Calculated properties

r2SCAN+rVV10 gives a C atom (bonded to 2 H and 2 F) of intact adsorbed CH2F2 on hydroxylated (-111) face of monoclinic-phase HfO2 bearing 2.3 terminal and 2.3 bridging OH groups per square nanometer (at a coverage of 0.76/nm²) a carbon–hydrogen bond length of 1.09 Å, a distance from C to its nearest bonded F neighbour of 1.35 Å, a d_max(C–F) of 1.40 Å and a vertical offset Δz from the highest non-H atom of the pre-adsorption surface of 1.3 Å.